Calculated properties

BaSr2Ca4 (11-20) (P3m1), slab thickness = 10.0 Å by HSE06 hybrid DFT (remark: doubtful: it includes the strain energy of another functional's geometry) => surface energy 0.4 J/m²
Mg3BN3 (0001) (P63/m), slab thickness = 4.5 Å by PBEsol+D3(BJ) (remark: doubtful: it includes the strain energy of another functional's geometry) => surface energy 1.3 J/m²